| formula | system | theory | remark | binding energy E_b of the magnesium 2p3/2 level with respect to the vacuum level of the surface without adsorbates (calibrated to one measured line) [eV] |
|---|---|---|---|---|
| pristine MgO (100) facet | surface Mg atom (bonded to 5 O, and to O of the adsorbate; 0.1 Å above the adsorbate-free surface's top heavy atom; one of 2 alike) beside intact adsorbed MoO2Cl2, coverage 0.71 per nm² | PBEsol ΔSCF on r²SCAN+rVV10 geometries | its lab check passed, but had no case like this; its calibration, in a metal, may not carry over; a bond of the surface opens | 53.69 |